Mo/o-ZrO₂/Mo stack in short circuit ((001)-oriented Pca2_1 film, (110)-oriented metal), 8 cation planes thick, bcc Mo strained to fit the film, abrupt single-domain model, polarization counted from cubic fluorite, with 1/2 O added and 1/2 H added for each outermost cation at its top interface, polarized toward the top interface / HSE06 band edges on the r2SCAN+rVV10 line-up (remark: this method missed its lab check) / electron barrier (interface that the polarization points away from) 1.83 eV / electron barrier (interface that the polarization points toward) 1.74 eV / hole barrier (interface that the polarization points away from) 3.72 eV / hole barrier (interface that the polarization points toward) 3.81 eV
W/o-ZrO₂/W stack in short circuit ((001)-oriented Pca2_1 film, (110)-oriented metal), 8 cation planes thick, bcc W strained to fit the film, abrupt single-domain model, polarization counted from cubic fluorite, with 1 O added for each outermost cation at its top interface, polarized toward the top interface / PBEsol on r2SCAN+rVV10 geometries (remark: the same calculation in HSE06 missed its lab check) / electron barrier (interface that the polarization points away from) 1.28 eV / electron barrier (interface that the polarization points toward) 1.09 eV / hole barrier (interface that the polarization points away from) 2.56 eV / hole barrier (interface that the polarization points toward) 2.76 eV
ferroelectric orthorhombic (Pca2_1) Hf₀.₅Zr₀.₅O₂(111) sandwiched between short-circuited Pt(111) electrodes, 6 cation planes thick, ordered alloy, fcc Pt strained to fit the film, abrupt single-domain model, polarization counted from cubic fluorite, with 1/2 H added for each outermost cation at its top interface, polarized away from the top interface / RPBE on r2SCAN+rVV10 geometries (remark: the same calculation in HSE06 missed its lab check) / electron barrier (interface that the polarization points away from) 1.86 eV / electron barrier (interface that the polarization points toward) 2.10 eV / hole barrier (interface that the polarization points away from) 2.26 eV / hole barrier (interface that the polarization points toward) 2.02 eV
short-circuited VN(111)/ZrO₂(001)/VN(111) capacitor with a polar Pca2_1 film and N-terminated electrodes, 8-cation-layer film, NaCl-type VN coherently strained to it, single domain, atomically abrupt interfaces, cubic fluorite as the polarization reference / LDA on r2SCAN+rVV10 geometries (remark: the same calculation in HSE06 missed its lab check; the electrode is strained by up to 5.0%; an electrode reconstructed) / electron barrier (interface that the polarization points toward) 2.46 eV / hole barrier (interface that the polarization points toward) 1.38 eV